Calculated properties

1. Mo1 Ti5 Zn4 [P4/mmm]: SevenNet-l3i5 (machine-learned potential) formation energy -0.2 eV per atom
2. Co12 Hf1 Si8 Ti1 [P-6m2]: PET-OMat-S (machine-learned potential) formation energy -0.6 eV per atom
3. ScPdAg [I4mm]: r2SCAN+rVV10 (remark: doubtful: it includes the strain energy of another functional's geometry) formation energy -0.6 eV per atom
4. F8 Sn2 Zr1 [C2/m]: rev-vdW-DF2 formation energy -3.0 eV per atom